Calculated properties

Task: estimate the the study of doping limits (r²SCAN, against HSE06's band edges) result for K1 Sc1 Te3 Zn1 (Cmcm).
Answer: p-type doping limit relative to the valence band maximum -0.46 eV and n-type doping limit below the CBM 0.30 eV

Q: What does r²SCAN+rVV10 give for Se2 Te1 Zn3 (P3m1)?
A: The mean atomic volume is 24.3 Å³/atom.

Q: What does r²SCAN+rVV10 give for a (001)-oriented Ge2 Lu1 Ru2 surface (I4/mmm)?
A: The surface energy per unit area is 1.49 J/m2.

Task: estimate the r²SCAN result for Ca1 K2 O12 Sb4 (R-3).
Answer: mean atomic volume 14.4 Å³/atom